MACE-MPA-0 (machine-learned potential) predicts that trigonal Pb3 S2 Te1 [P-3m1, No. 164] (P-3m1 chemical order, 17% hetero-pairs) has a ΔE relative to the P-3m1 ordered structure (33% unlike pairs) of 2.744 meV atom⁻¹.
WC predicts that Sr2MgTe3 [P-3m1] (P-3m1 order with 17% unlike pairs) (remark: doubtful: it includes the strain energy of another functional's geometry) has a ΔE relative to the P-3m1 ordered structure (33% unlike pairs) of 3.817 meV atom⁻¹.